Computed values

r2SCAN with semicore states predicts that an In atom (bonded to 5 O at 2.10 to 2.20 Å) in amorphous In-Zn mixed oxide with a molar In-to-Zn ratio of 5:1 (melt-quench model no. 2, without defects) (remark: such values missed their lab check, which had only other elements; a learned potential made the glass) has a ¹¹⁵In NQCC (C_Q) of 267 MHz.